Calculated properties

Calculations on InAlN2 (space group P3m1) (-1.5% uniaxial strain along [0001]) with PBEsol yield a wavenumber of the lowest-lying optical phonon at the Brillouin zone centre (negative if imaginary) of 143.9 cm^-1.